First-principles data

Task: estimate the HSE06 (partly with r2SCAN force constants) + T-matrix and Boltzmann transport result for Li on C's site in 4H-SiC (P63mc) (4H polytype, quasi-cubic (k) C site, charge -1, Li relaxed off the site, like an interstitial beside a vacancy, no free-carrier scattering, 1e20 defects/cm³) (remark: the same calculation in r2SCAN missed its lab check on dopants that give free carriers; the defect's scattering is probably a little low; from a small supercell, whose images affect the defect strongly).
Answer: average inverse relaxation time for phonon-defect scattering at 2 THz 0.39 ns⁻¹, average inverse relaxation time for phonon-defect scattering at 3 THz 2.1 ns⁻¹, average inverse relaxation time for phonon-defect scattering at 4 THz 7.7 ns⁻¹, average inverse relaxation time for phonon-defect scattering at 6 THz 85 ns⁻¹, average inverse relaxation time for phonon-defect scattering at 8 THz 200 ns⁻¹ and average inverse relaxation time for phonon-defect scattering at 12 THz 200 ns⁻¹